Relaxed structures from a DFT study of C at the Σ11 (113)[1-10] symmetric tilt grain boundary in fcc Au

They can include metastable forms and reference structures, such as a clean host or a free molecule. Learned potentials proposed many of the starting structures, and made any amorphous part.

A periodic cell (Au108C), relaxed in r2SCAN:
109
Lattice="12.3734 0 0 0 12.3734 0 0 0 12.3734" pbc="T T T"
Au 4.159 0.004 0.001
Au 8.25 0.007 0.003
Au 6.2 2.074 0.002
Au 10.296 2.08 0.004
Au 8.254 4.135 0.005
Au 0.001 4.16 0.003
Au 2.072 6.201 0
Au 6.209 6.209 0
Au 10.315 6.201 0.005
Au 8.243 8.246 0.001
Au 0.003 8.254 0.001
Au 4.136 8.253 0.004
Au 2.076 10.294 0.001
Au 6.198 10.318 0.005
C 1.041 1.042 1.051
Au 6.202 0.005 2.073
Au 10.296 0.008 2.072
Au 4.154 2.071 2.071
Au 8.252 2.074 2.074
Au 6.199 4.134 2.068
Au 2.075 4.156 2.066
Au 10.264 4.192 2.094
Au 0.004 6.204 2.074
Au 4.136 6.196 2.071
Au 8.244 6.209 2.074
Au 2.076 8.249 2.074
Au 6.21 8.242 2.074
Au 10.317 8.257 2.071
Au 0.007 10.296 2.07
Au 4.192 10.258 2.094
Au 8.254 10.319 2.071
Au 12.241 2.216 2.214
Au 2.212 12.23 2.202
Au 8.257 0.01 4.135
Au 6.2 2.069 4.135
Au 4.125 4.118 4.121
Au 8.236 4.146 4.147
Au 2.072 6.195 4.134
Au 6.192 6.186 4.135
Au 10.304 6.22 4.148
Au 4.149 8.23 4.148
Au 0.009 8.255 4.136
Au 8.262 8.264 4.138
Au 6.218 10.306 4.147
Au 10.329 10.332 4.125
Au 0.005 0.005 4.155
Au 2.072 2.072 4.154
Au 10.265 2.095 4.192
Au 12.358 4.191 4.193
Au 2.093 10.26 4.188
Au 4.19 12.36 4.186
Au 2.073 0.006 6.197
Au 6.21 0.004 6.206
Au 10.316 0.01 6.199
Au 0.005 2.072 6.202
Au 4.136 2.07 6.193
Au 8.245 2.073 6.207
Au 2.071 4.132 6.195
Au 6.192 4.132 6.188
Au 10.305 4.146 6.221
Au 0.003 6.209 6.21
Au 4.137 6.185 6.188
Au 8.254 6.2 6.201
Au 2.075 8.243 6.207
Au 6.2 8.252 6.199
Au 10.318 8.265 6.191
Au 0.009 10.319 6.197
Au 4.146 10.307 6.213
Au 8.262 10.319 6.189
Au 4.137 0.01 8.249
Au 8.243 0.006 8.243
Au 2.075 2.071 8.248
Au 6.207 2.074 8.24
Au 4.146 4.144 8.231
Au 2.076 6.209 8.24
Au 6.2 6.198 8.249
Au 0.003 8.247 8.242
Au 8.251 8.256 8.249
Au 10.306 10.308 8.234
Au 0.004 0.006 8.251
Au 10.317 2.071 8.256
Au 0.008 4.134 8.253
Au 8.262 4.134 8.262
Au 10.316 6.192 8.262
Au 4.135 8.262 8.257
Au 2.072 10.319 8.251
Au 6.189 10.318 8.258
Au 2.075 0.003 10.294
Au 6.198 0.01 10.313
Au 0.009 2.076 10.296
Au 4.189 2.093 10.258
Au 8.254 2.07 10.314
Au 6.216 4.145 10.303
Au 10.328 4.125 10.326
Au 2.089 4.188 10.258
Au 0.008 6.199 10.312
Au 4.145 6.215 10.3
Au 8.261 6.191 10.313
Au 10.304 8.238 10.303
Au 2.07 8.256 10.312
Au 6.189 8.262 10.312
Au 4.125 10.33 10.323
Au 8.232 10.308 10.303
Au 12.36 10.27 10.263
Au 10.261 12.359 10.262
Au 2.21 2.204 12.237
Au 12.239 12.255 12.242
Au 4.189 4.187 12.358
Au 10.263 10.268 12.359

A periodic cell (Au108C), relaxed in r2SCAN:
109
Lattice="12.3734 0 0 0 12.3734 0 0 0 12.3734" pbc="T T T"
C 2.06 2.063 2.061
Au 4.238 2.062 2.06
Au 8.247 2.064 2.062
Au 12.256 2.064 2.065
Au 6.211 4.139 2.059
Au 10.284 4.141 2.062
Au 2.048 4.243 2.052
Au 4.138 6.207 2.062
Au 8.246 6.195 2.06
Au 12.353 6.222 2.061
Au 2.06 8.25 2.062
Au 6.194 8.248 2.062
Au 10.3 8.253 2.061
Au 4.141 10.278 2.062
Au 8.248 10.305 2.063
Au 12.357 10.293 2.062
Au 2.073 12.258 2.073
Au 6.21 12.359 2.062
Au 10.283 12.361 2.065
Au 6.214 2.063 4.14
Au 10.286 2.066 4.144
Au 4.141 4.137 4.136
Au 8.249 4.132 4.133
Au 12.352 4.146 4.143
Au 2.059 6.209 4.141
Au 6.193 6.188 4.129
Au 10.304 6.194 4.131
Au 4.133 8.241 4.135
Au 8.248 8.248 4.128
Au 12.362 8.254 4.135
Au 2.065 10.281 4.145
Au 6.191 10.305 4.131
Au 10.304 10.308 4.133
Au 4.143 12.354 4.139
Au 8.249 12.367 4.133
Au 12.355 12.357 4.145
Au 2.054 2.067 4.241
Au 10.306 0 6.193
Au 4.14 2.066 6.207
Au 8.247 2.063 6.197
Au 12.356 2.065 6.217
Au 2.061 4.14 6.215
Au 6.191 4.126 6.19
Au 10.305 4.129 6.195
Au 4.129 6.186 6.191
Au 8.248 6.188 6.192
Au 12.367 6.192 6.195
Au 2.061 8.248 6.197
Au 6.19 8.246 6.19
Au 10.306 8.251 6.193
Au 4.129 10.305 6.191
Au 8.247 10.31 6.19
Au 12.369 10.308 6.194
Au 2.062 12.361 6.21
Au 6.19 12.371 6.19
Au 2.06 2.063 8.248
Au 6.195 2.063 8.248
Au 10.299 2.064 8.249
Au 4.13 4.131 8.248
Au 8.247 4.129 8.25
Au 2.06 6.195 8.249
Au 6.189 6.187 8.249
Au 10.306 6.191 8.25
Au 4.127 8.248 8.246
Au 8.247 8.25 8.249
Au 2.062 10.305 8.247
Au 6.189 10.309 8.247
Au 10.306 10.313 8.248
Au 4.133 12.367 8.242
Au 8.248 12.371 8.248
Au 12.364 12.368 8.248
Au 12.362 4.133 8.254
Au 12.368 8.253 8.251
Au 10.303 0.001 10.307
Au 4.138 2.061 10.28
Au 8.248 2.064 10.301
Au 12.354 2.061 10.289
Au 2.058 4.139 10.287
Au 6.188 4.127 10.304
Au 10.305 4.129 10.307
Au 4.125 6.192 10.303
Au 8.247 6.19 10.307
Au 12.365 6.195 10.306
Au 6.188 8.249 10.304
Au 2.06 8.252 10.3
Au 10.305 8.254 10.307
Au 4.127 10.308 10.302
Au 8.246 10.312 10.306
Au 12.366 10.314 10.306
Au 2.06 12.36 10.282
Au 6.189 12.372 10.302
Au 2.066 2.059 12.256
Au 6.207 2.061 12.353
Au 10.281 2.064 12.357
Au 4.138 4.143 12.353
Au 8.245 4.133 12.364
Au 12.351 4.145 12.358
Au 2.056 6.218 12.352
Au 6.19 6.192 12.364
Au 10.303 6.195 12.366
Au 4.131 8.246 12.362
Au 8.246 8.252 12.368
Au 12.362 8.258 12.362
Au 2.062 10.291 12.356
Au 6.19 10.306 12.366
Au 10.301 10.312 12.368
Au 4.142 12.354 12.354
Au 8.245 12.369 12.365
Au 12.354 12.363 12.361

A periodic cell (Au107C), relaxed in r2SCAN:
108
Lattice="12.3734 0 0 0 12.3734 0 0 0 12.3734" pbc="T T T"
Au 6.244 2.009 0.007
C 9.114 11.51 0.849
Au 6.174 0.021 2.046
Au 8.232 2.076 2.046
Au 12.36 6.21 2.046
Au 2.043 8.266 2.047
Au 10.285 8.275 2.03
Au 12.354 10.341 2.031
Au 2.064 0.011 2.053
Au 10.351 0.138 2.1
Au 0.034 2.114 2.061
Au 4.133 2.068 2.052
Au 2.071 4.144 2.054
Au 6.183 4.12 2.053
Au 10.31 4.133 2.058
Au 4.109 6.182 2.057
Au 8.239 6.19 2.055
Au 6.136 8.223 2.061
Au 4.117 10.316 2.057
Au 8.105 10.285 2.107
Au 0.003 0.036 4.121
Au 4.109 0.008 4.129
Au 8.221 0.03 4.148
Au 2.076 2.081 4.126
Au 6.185 2.066 4.121
Au 4.126 4.128 4.126
Au 8.245 4.145 4.132
Au 0.005 4.154 4.123
Au 2.051 6.203 4.114
Au 6.174 6.183 4.125
Au 10.299 6.212 4.108
Au 4.098 8.252 4.126
Au 8.218 8.255 4.126
Au 12.35 8.276 4.099
Au 2.043 10.326 4.109
Au 10.28 10.34 4.097
Au 10.313 2.113 4.155
Au 6.132 10.312 4.161
Au 2.057 0.012 6.178
Au 6.176 0.01 6.202
Au 10.305 0.012 6.181
Au 0.005 2.079 6.192
Au 4.132 2.069 6.193
Au 8.244 2.071 6.2
Au 2.064 4.134 6.186
Au 6.184 4.124 6.192
Au 10.31 4.144 6.192
Au 4.118 6.191 6.186
Au 8.239 6.196 6.18
Au 12.366 6.202 6.17
Au 6.17 8.249 6.196
Au 2.052 8.26 6.173
Au 10.299 8.267 6.163
Au 4.108 10.321 6.196
Au 8.237 10.326 6.185
Au 12.362 10.326 6.161
Au 0.007 0.006 8.227
Au 0.001 4.123 8.246
Au 8.241 4.125 8.25
Au 2.063 6.188 8.237
Au 10.306 6.18 8.227
Au 0.005 8.249 8.215
Au 8.241 8.25 8.228
Au 4.127 8.253 8.249
Au 2.072 10.32 8.23
Au 10.312 10.317 8.231
Au 4.129 0.013 8.251
Au 8.249 0.004 8.262
Au 2.068 2.068 8.251
Au 6.199 2.056 8.274
Au 10.303 2.067 8.253
Au 4.131 4.123 8.253
Au 6.183 6.187 8.255
Au 6.183 10.323 8.256
Au 10.315 8.218 10.25
Au 2.075 0.009 10.299
Au 10.295 0.018 10.294
Au 4.152 2.054 10.318
Au 12.369 2.061 10.306
Au 2.069 4.12 10.304
Au 6.198 4.104 10.318
Au 10.302 4.116 10.303
Au 0.004 6.176 10.289
Au 4.131 6.185 10.306
Au 8.244 6.181 10.3
Au 2.076 8.248 10.291
Au 6.189 8.263 10.311
Au 0.035 10.31 10.251
Au 4.134 10.326 10.304
Au 8.237 10.333 10.295
Au 8.258 2.009 10.363
Au 6.242 12.367 10.364
Au 10.358 10.269 12.222
Au 0.022 0.026 12.348
Au 0.002 8.249 12.332
Au 4.139 0.004 12.367
Au 2.077 2.071 12.363
Au 10.288 2.07 12.358
Au 0.006 4.14 12.363
Au 4.129 4.125 12.363
Au 8.244 4.116 12.366
Au 2.059 6.195 12.36
Au 6.181 6.18 12.365
Au 10.305 6.186 12.358
Au 4.109 8.249 12.365
Au 8.227 8.232 12.354
Au 2.063 10.323 12.358
Au 6.183 10.338 12.357

A periodic cell (Au110C), relaxed in r2SCAN with the first 15 atoms held:
111
Lattice="7.2911 4.8364 0 -7.2911 4.8364 0 0 0 27.6438" pbc="T T T"
Au -3.645 2.45 0
Au -0.729 2.45 0
Au 2.187 2.449 0
Au -2.187 7.286 0
Au 0.729 7.286 0
Au -6.562 5.073 1.371
Au -3.646 5.074 1.371
Au -0.729 5.074 1.371
Au 2.187 5.074 1.371
Au 5.104 5.074 1.371
Au -6.562 5.073 26.273
Au -3.646 5.074 26.273
Au -0.729 5.074 26.273
Au 2.187 5.074 26.273
Au 5.104 5.074 26.273
Au -2.188 2.865 2.508
Au 0.729 2.865 2.508
Au 3.645 2.865 2.508
Au -0.729 7.701 2.509
Au 2.187 7.7 2.508
Au -0.729 0.672 3.827
Au -5.104 5.506 3.826
Au -2.188 5.508 3.826
Au 0.729 5.507 3.828
Au 3.645 5.507 3.828
Au -3.643 3.294 5.014
Au -0.727 3.294 5.017
Au 2.187 3.292 5.015
Au -2.19 8.13 5.017
Au 0.727 8.13 5.014
Au 0.731 1.097 6.292
Au -3.648 5.934 6.292
Au -0.73 5.934 6.288
Au 2.187 5.931 6.292
Au 5.105 5.934 6.288
Au -5.104 3.721 7.486
Au -2.179 3.728 7.499
Au 0.735 3.727 7.507
Au 3.64 3.727 7.507
Au -0.737 8.564 7.499
Au -0.719 1.535 8.767
Au 2.188 1.522 8.782
Au -2.197 6.371 8.767
Au 0.722 6.36 8.764
Au 3.653 6.36 8.764
Au -3.646 4.139 9.951
Au 2.187 4.135 9.994
Au -0.727 4.163 9.978
Au 5.102 4.163 9.978
Au 0.73 8.975 9.951
Au 2.188 6.757 11.242
Au 0.734 1.93 11.291
Au -2.161 1.972 11.27
Au -3.65 6.767 11.29
Au -0.755 6.808 11.269
Au -5.104 4.47 12.417
Au -2.206 4.568 12.442
Au 0.644 4.617 12.43
Au 3.731 4.617 12.429
Au 6.581 4.568 12.442
Au 2.188 2.032 13.826
Au -0.768 2.293 13.829
Au -3.63 2.415 13.829
C 2.188 4.099 13.827
Au -2.148 7.129 13.829
Au 0.714 7.252 13.829
Au -5.103 4.47 15.238
Au -2.204 4.566 15.213
Au 0.644 4.613 15.224
Au 3.732 4.613 15.224
Au 6.58 4.566 15.213
Au 0.736 1.925 16.362
Au -2.162 1.969 16.387
Au -3.651 6.761 16.362
Au -0.753 6.805 16.387
Au 2.188 6.755 16.413
Au -3.645 4.135 17.701
Au 2.188 4.131 17.656
Au -0.725 4.157 17.674
Au 5.101 4.157 17.674
Au 0.729 8.971 17.701
Au -0.718 1.529 18.884
Au 2.188 1.517 18.87
Au -2.198 6.366 18.884
Au 0.723 6.356 18.889
Au 3.653 6.356 18.889
Au 0.736 3.724 20.142
Au 3.639 3.724 20.142
Au -5.103 3.718 20.164
Au -2.178 3.724 20.151
Au -0.738 8.56 20.151
Au 0.731 1.093 21.357
Au -3.647 5.93 21.357
Au -0.73 5.93 21.361
Au 2.188 5.926 21.358
Au 5.105 5.93 21.361
Au -3.643 3.291 22.634
Au -0.725 3.29 22.63
Au 2.188 3.287 22.633
Au -2.191 8.127 22.63
Au 0.727 8.127 22.634
Au -0.728 0.669 23.819
Au -5.104 5.503 23.819
Au -2.188 5.505 23.819
Au 0.73 5.504 23.819
Au 3.645 5.504 23.819
Au -2.187 2.864 25.137
Au 0.729 2.864 25.138
Au 3.645 2.864 25.138
Au -0.729 7.7 25.137
Au 2.187 7.698 25.14

A periodic cell (Au110C), relaxed in r2SCAN with the first 15 atoms held:
111
Lattice="7.2911 4.8364 0 -7.2911 4.8364 0 0 0 27.6438" pbc="T T T"
Au -3.645 2.45 0
Au -0.729 2.45 0
Au 2.187 2.449 0
Au -2.187 7.286 0
Au 0.729 7.286 0
Au -6.562 5.073 1.371
Au -3.646 5.074 1.371
Au -0.729 5.074 1.371
Au 2.187 5.074 1.371
Au 5.104 5.074 1.371
Au -6.562 5.073 26.273
Au -3.646 5.074 26.273
Au -0.729 5.074 26.273
Au 2.187 5.074 26.273
Au 5.104 5.074 26.273
Au -2.188 2.865 2.503
Au 0.73 2.866 2.503
Au 3.646 2.866 2.505
Au -0.729 7.702 2.503
Au 2.188 7.701 2.503
Au -0.732 0.674 3.82
Au -5.106 5.509 3.819
Au -2.184 5.509 3.819
Au 0.733 5.51 3.82
Au 3.646 5.508 3.826
Au -3.645 3.293 5.005
Au -0.729 3.298 5.002
Au 2.188 3.299 5.007
Au -2.186 8.135 5.007
Au 0.731 8.134 5.002
Au 0.718 1.107 6.27
Au -3.644 5.938 6.262
Au -0.716 5.944 6.27
Au 2.192 5.936 6.287
Au 5.102 5.936 6.287
Au -5.107 3.733 7.478
Au -2.18 3.733 7.478
Au 0.732 3.742 7.491
Au 3.647 3.73 7.496
Au -0.728 8.579 7.491
Au 2.167 1.534 8.717
Au -2.164 6.37 8.716
Au -0.736 1.556 8.762
Au 0.74 6.392 8.762
Au 3.647 6.369 8.765
Au -3.643 4.154 9.93
Au -0.712 4.195 9.963
Au 2.187 4.18 9.973
Au 5.108 4.18 9.973
Au 0.716 9.032 9.963
Au -3.643 6.736 11.121
Au -2.174 2.036 11.26
Au 0.706 1.998 11.278
Au -0.701 6.834 11.277
Au 2.179 6.872 11.259
Au -5.12 4.619 12.455
Au -2.166 4.619 12.455
Au 0.706 4.629 12.458
Au 6.59 4.629 12.458
Au 3.648 4.799 12.457
C 3.648 2.814 12.961
Au -3.643 2.473 13.832
Au -0.834 2.374 13.857
Au 0.838 7.21 13.857
Au 1.946 2.321 13.962
Au -1.941 7.157 13.961
Au -5.101 4.585 15.249
Au -2.187 4.585 15.249
Au 0.719 4.613 15.223
Au 6.575 4.613 15.223
Au 3.647 4.635 15.251
Au -2.203 1.969 16.405
Au 0.677 1.961 16.435
Au -3.644 6.801 16.393
Au -0.674 6.798 16.436
Au 2.206 6.806 16.405
Au 2.184 4.148 17.682
Au 5.11 4.148 17.682
Au -3.644 4.166 17.71
Au -0.731 4.164 17.715
Au 0.733 9 17.715
Au -0.741 1.531 18.912
Au 2.188 1.538 18.895
Au -2.185 6.375 18.895
Au 0.744 6.368 18.912
Au 3.647 6.363 18.895
Au -5.1 3.729 20.173
Au -2.189 3.729 20.173
Au 0.737 3.729 20.166
Au 3.647 3.731 20.158
Au -0.735 8.565 20.166
Au 0.732 1.099 21.369
Au -3.645 5.939 21.365
Au -0.731 5.935 21.369
Au 2.191 5.933 21.372
Au 5.101 5.933 21.372
Au -3.645 3.296 22.648
Au -0.726 3.293 22.641
Au 2.19 3.293 22.645
Au -2.189 8.129 22.645
Au 0.728 8.13 22.641
Au -0.73 0.669 23.825
Au -5.103 5.506 23.824
Au -2.188 5.506 23.824
Au 0.73 5.506 23.825
Au 3.646 5.507 23.83
Au -2.186 2.866 25.142
Au 0.73 2.864 25.14
Au 3.646 2.864 25.143
Au -0.73 7.701 25.14
Au 2.187 7.702 25.142

A periodic cell (Au110C), relaxed in r2SCAN with the first 15 atoms held:
111
Lattice="7.2911 4.8364 0 -7.2911 4.8364 0 0 0 27.6438" pbc="T T T"
Au -3.645 2.45 0
Au -0.729 2.45 0
Au 2.187 2.449 0
Au -2.187 7.286 0
Au 0.729 7.286 0
Au -6.562 5.073 1.371
Au -3.646 5.074 1.371
Au -0.729 5.074 1.371
Au 2.187 5.074 1.371
Au 5.104 5.074 1.371
Au -6.562 5.073 26.273
Au -3.646 5.074 26.273
Au -0.729 5.074 26.273
Au 2.187 5.074 26.273
Au 5.104 5.074 26.273
Au -2.188 2.864 2.502
Au 0.728 2.863 2.504
Au 3.645 2.863 2.504
Au -0.73 7.7 2.502
Au 2.187 7.699 2.501
Au -0.731 0.667 3.82
Au -5.105 5.504 3.821
Au -2.188 5.504 3.82
Au 0.73 5.503 3.82
Au 3.642 5.503 3.82
Au -3.653 3.29 5.001
Au -0.732 3.29 5.002
Au 2.185 3.287 5.006
Au -2.189 8.126 5.002
Au 0.732 8.126 5.001
Au 0.726 1.094 6.274
Au -3.648 5.931 6.274
Au -0.724 5.928 6.27
Au 2.184 5.923 6.279
Au 5.093 5.928 6.27
Au -5.107 3.712 7.496
Au -2.204 3.728 7.473
Au 0.723 3.718 7.489
Au 3.645 3.718 7.489
Au -0.72 8.564 7.473
Au -0.765 1.536 8.727
Au 2.183 1.501 8.743
Au -2.16 6.372 8.727
Au 0.739 6.339 8.76
Au 3.627 6.339 8.76
Au -0.763 4.162 9.949
Au 5.129 4.162 9.949
Au -3.652 4.116 9.961
Au 2.183 4.08 9.965
Au 0.726 8.953 9.961
Au 0.557 1.961 11.209
Au -3.483 6.797 11.209
Au -2.263 1.918 11.294
Au 2.182 6.611 11.278
Au -0.663 6.755 11.294
C -5.109 6.265 12.335
Au -2.175 4.534 12.444
Au 6.539 4.534 12.444
Au -5.109 4.247 12.49
Au 0.69 4.52 12.505
Au 3.674 4.521 12.504
Au -0.793 2.355 13.87
Au 0.72 7.087 13.885
Au 3.644 7.087 13.885
Au -2.134 7.191 13.871
Au 2.182 2.492 14.057
Au -5.108 4.571 15.239
Au -2.225 4.581 15.202
Au 6.591 4.581 15.203
Au 0.684 4.572 15.292
Au 3.682 4.572 15.292
Au -2.181 1.954 16.394
Au -0.744 6.791 16.394
Au 2.183 6.784 16.391
Au 0.703 1.936 16.451
Au -3.627 6.772 16.45
Au -3.651 4.138 17.694
Au -0.755 4.149 17.718
Au 2.183 4.14 17.715
Au 5.122 4.149 17.717
Au 0.726 8.975 17.694
Au -0.74 1.521 18.913
Au 2.184 1.513 18.914
Au -2.183 6.358 18.913
Au 0.725 6.356 18.884
Au 3.642 6.356 18.884
Au -5.107 3.715 20.165
Au -2.2 3.717 20.173
Au 0.725 3.717 20.172
Au 3.643 3.717 20.172
Au -0.723 8.554 20.173
Au 0.726 1.091 21.374
Au -3.648 5.927 21.374
Au -0.727 5.926 21.37
Au 2.185 5.927 21.357
Au 5.097 5.926 21.37
Au -3.65 3.286 22.647
Au -0.731 3.287 22.645
Au -2.189 8.124 22.645
Au 0.73 8.122 22.647
Au 2.185 3.289 22.652
Au -0.73 0.668 23.827
Au -5.105 5.502 23.826
Au -2.189 5.504 23.827
Au 0.729 5.502 23.824
Au 3.643 5.502 23.825
Au -2.189 2.863 25.139
Au 0.728 2.863 25.144
Au 3.645 2.863 25.144
Au -0.729 7.699 25.139
Au 2.187 7.7 25.143

A periodic cell (Au110C), relaxed in r2SCAN with the first 15 atoms held:
111
Lattice="7.2911 4.8364 0 -7.2911 4.8364 0 0 0 27.6438" pbc="T T T"
Au -3.645 2.45 0
Au -0.729 2.45 0
Au 2.187 2.449 0
Au -2.187 7.286 0
Au 0.729 7.286 0
Au -6.562 5.073 1.371
Au -3.646 5.074 1.371
Au -0.729 5.074 1.371
Au 2.187 5.074 1.371
Au 5.104 5.074 1.371
Au -6.562 5.073 26.273
Au -3.646 5.074 26.273
Au -0.729 5.074 26.273
Au 2.187 5.074 26.273
Au 5.104 5.074 26.273
Au -2.187 2.865 2.509
Au 0.729 2.867 2.508
Au 3.645 2.865 2.509
Au -0.73 7.701 2.506
Au 2.188 7.701 2.506
Au -0.728 0.673 3.824
Au -5.105 5.509 3.824
Au -2.185 5.508 3.826
Au 0.729 5.509 3.827
Au 3.643 5.508 3.826
Au -3.649 3.297 5.012
Au -0.732 3.296 5.014
Au 2.19 3.296 5.014
Au -2.183 8.133 5.012
Au 0.729 8.13 5.013
Au 0.729 1.102 6.283
Au -3.639 5.938 6.28
Au -0.726 5.935 6.296
Au 2.185 5.935 6.296
Au 5.098 5.938 6.28
Au -5.106 3.729 7.498
Au -2.199 3.736 7.498
Au 0.729 3.732 7.491
Au 3.658 3.736 7.498
Au -0.726 8.566 7.498
Au -0.755 1.529 8.735
Au 2.214 1.529 8.735
Au -2.176 6.376 8.776
Au 0.73 6.372 8.79
Au 3.635 6.376 8.776
Au -3.655 4.153 9.992
Au -0.749 4.172 9.952
Au 2.208 4.172 9.952
Au 5.114 4.153 9.992
Au 0.73 8.989 9.965
Au 0.73 2.01 11.122
Au -2.201 1.957 11.274
Au -3.631 6.794 11.274
Au -0.725 6.779 11.318
Au 2.184 6.779 11.318
Au 0.73 4.53 12.422
Au -5.087 4.591 12.41
Au 6.546 4.591 12.41
Au -2.192 4.555 12.455
Au 3.651 4.555 12.455
C 0.729 0.641 13.83
Au -0.744 2.416 13.828
Au 2.202 2.416 13.827
Au 0.729 7.02 13.828
Au -2.188 7.167 13.83
Au 3.647 7.167 13.83
Au 0.729 4.524 15.232
Au -5.088 4.582 15.242
Au -2.194 4.554 15.199
Au 3.652 4.554 15.199
Au 6.546 4.582 15.242
Au -0.724 6.772 16.339
Au 2.183 6.772 16.339
Au -2.198 1.952 16.377
Au -3.635 6.789 16.377
Au 0.729 2.002 16.534
Au -3.655 4.147 17.661
Au 5.114 4.147 17.661
Au -0.75 4.167 17.699
Au 2.208 4.167 17.699
Au 0.729 8.985 17.687
Au -0.756 1.523 18.917
Au 2.214 1.523 18.917
Au -2.177 6.37 18.875
Au 0.729 6.368 18.862
Au 3.635 6.37 18.875
Au -5.108 3.724 20.151
Au -2.2 3.733 20.151
Au 0.729 3.727 20.157
Au 3.658 3.733 20.151
Au -0.726 8.56 20.151
Au 0.729 1.098 21.367
Au -3.639 5.935 21.369
Au -0.727 5.931 21.352
Au 2.185 5.931 21.352
Au 5.097 5.935 21.369
Au -3.651 3.293 22.634
Au -0.732 3.293 22.634
Au 2.19 3.293 22.634
Au -2.182 8.129 22.635
Au 0.729 8.127 22.636
Au -0.728 0.67 23.823
Au -5.105 5.506 23.823
Au -2.184 5.507 23.82
Au 0.729 5.506 23.817
Au 3.642 5.507 23.82
Au -2.187 2.863 25.136
Au 0.729 2.867 25.14
Au 3.645 2.863 25.136
Au -0.729 7.7 25.139
Au 2.187 7.7 25.14

A periodic cell (Au110C), relaxed in r2SCAN with the first 15 atoms held:
111
Lattice="7.2911 4.8364 0 -7.2911 4.8364 0 0 0 27.6438" pbc="T T T"
Au -3.645 2.45 0
Au -0.729 2.45 0
Au 2.187 2.449 0
Au -2.187 7.286 0
Au 0.729 7.286 0
Au -6.562 5.073 1.371
Au -3.646 5.074 1.371
Au -0.729 5.074 1.371
Au 2.187 5.074 1.371
Au 5.104 5.074 1.371
Au -6.562 5.073 26.273
Au -3.646 5.074 26.273
Au -0.729 5.074 26.273
Au 2.187 5.074 26.273
Au 5.104 5.074 26.273
Au -2.187 2.868 2.503
Au 0.729 2.868 2.505
Au 3.645 2.868 2.503
Au -0.73 7.704 2.504
Au 2.187 7.704 2.504
Au -0.728 0.682 3.824
Au -5.106 5.519 3.824
Au -2.19 5.519 3.82
Au 0.729 5.515 3.822
Au 3.647 5.519 3.82
Au -3.641 3.313 4.999
Au -0.728 3.308 5.004
Au 2.185 3.308 5.004
Au -2.194 8.15 4.998
Au 0.728 8.147 4.996
Au 0.728 1.121 6.292
Au -3.652 5.965 6.286
Au -0.738 5.961 6.271
Au 2.194 5.961 6.271
Au 5.109 5.964 6.286
Au -5.095 3.763 7.472
Au -2.181 3.769 7.481
Au 0.728 3.754 7.483
Au 3.637 3.769 7.481
Au -0.74 8.599 7.472
Au 0.728 6.402 8.716
Au -0.727 1.583 8.786
Au 2.183 1.583 8.786
Au -2.207 6.428 8.758
Au 3.663 6.428 8.758
Au -0.728 4.246 9.949
Au 2.183 4.245 9.949
Au 0.728 8.983 9.908
Au -3.606 4.211 9.965
Au 5.062 4.211 9.965
Au -2.219 2.012 11.31
Au 0.727 2.203 11.328
Au -3.618 6.849 11.31
Au -0.745 6.855 11.27
Au 2.199 6.855 11.27
C -6.564 5.046 11.772
Au -2.042 4.593 12.489
Au 3.496 4.593 12.489
Au 0.727 4.737 12.485
Au -4.779 4.546 12.588
Au 6.233 4.546 12.588
Au -0.735 2.374 13.9
Au 2.188 2.374 13.9
Au -2.22 7.114 13.888
Au 3.673 7.114 13.888
Au 0.727 7.202 13.9
Au -2.244 4.527 15.235
Au 0.726 4.538 15.223
Au 3.697 4.527 15.235
Au -5.143 4.537 15.291
Au 6.596 4.537 15.291
Au -2.184 1.91 16.405
Au 0.727 1.937 16.403
Au -3.654 6.746 16.405
Au -0.737 6.729 16.381
Au 2.19 6.729 16.381
Au -3.645 4.108 17.714
Au -0.735 4.123 17.688
Au 2.189 4.123 17.688
Au 5.099 4.108 17.715
Au 0.727 8.947 17.725
Au -0.732 1.502 18.898
Au 2.186 1.502 18.898
Au -2.188 6.331 18.891
Au 0.727 6.328 18.883
Au 3.642 6.331 18.891
Au -5.106 3.698 20.169
Au -2.185 3.7 20.168
Au 0.727 3.699 20.156
Au 3.639 3.7 20.168
Au -0.731 8.534 20.169
Au 0.727 1.076 21.37
Au -3.646 5.912 21.366
Au -0.728 5.914 21.361
Au 2.183 5.914 21.361
Au 5.101 5.912 21.366
Au -3.647 3.277 22.644
Au -0.729 3.277 22.644
Au 2.184 3.277 22.644
Au -2.188 8.113 22.644
Au 0.728 8.114 22.648
Au -0.732 0.66 23.823
Au -5.103 5.496 23.823
Au -2.186 5.497 23.823
Au 0.728 5.496 23.822
Au 3.642 5.497 23.823
Au -2.188 2.862 25.142
Au 0.729 2.859 25.142
Au 3.645 2.862 25.142
Au -0.729 7.698 25.142
Au 2.186 7.698 25.143
